Computed values

1. FeO6Tl3 (R-3, rhombohedral): DFT-HSE06 V/N 13 Å^3/atom
2. CoCuHf2Sn2 (P3m1, trigonal): DFT-r2SCAN V/N 18 Å^3/atom
3. CoSnY (Pnma, orthorhombic): DFT-r2SCAN V/N 21 Å^3/atom
4. AgCuGa2Se4 (I-42m, tetragonal): DFT-HSE06 V/N 24 Å^3/atom